Calculated properties

HSE gives an Ag₄TeSe₅(110) slab (I4/m) (film thickness 12.3 Å) (remark: doubtful: it includes the strain energy of another functional's geometry) a surface energy of 0.3 J m-2.

r²SCAN predicts that neutral Si on the Ni site (site 3 of 3) in InNi₄Ca₂Si₃ (P4̄m2) (30-atom supercell) has a DOS within ~0.4 eV of EF of 0.502 states/eV per atom.

MACE-MPA-0 (machine-learned potential) predicts that a CdK₂Rb₂P₂(112̄0) slab (R3̄m) (film thickness 11.6 Å) has a surface energy of 0.2 J m-2.

r²SCAN predicts that a Ga₄Mn₂Y(101) slab (I4/mmm) (film thickness 8.0 Å) has a DOS within ~0.2 eV of EF of 0.524 states/eV per atom, an electron spin polarization in an energy window around EF of -29.91 % and a largest atomic spin magnetic moment of 4.179 μ_B.

GGA-PBEsol predicts that an In substitutional on Zn in kesterite-type copper zinc germanium sulfide (1 of 4 replaced) has a substitution energy E_sub of 1.4 eV.

HSE predicts that Cu₂SrBa₃Si₄O₁₄ (Cm) has a calculated electronic band gap of 3.6 eV.

HSE gives a thin film exposing the (101̄0) face of Cu₆La₂Sr (thickness ≈ 13 Å, indexed as {11-20} in the underlying hexagonal cell) a calculated electronic band gap of 0.0 eV.

GGA-PBEsol gives LuFeNO (P4/mmm) an elastic modulus C12 of 106.3 GPa, an elastic modulus C13 of 90.94 GPa, an elastic modulus C33 of 462.1 GPa, an elastic modulus C44 of 96.54 GPa, a largest atomic spin magnetic moment of 3.349 μ_B and a Poisson's ratio (Voigt–Reuss–Hill average) of 0.247.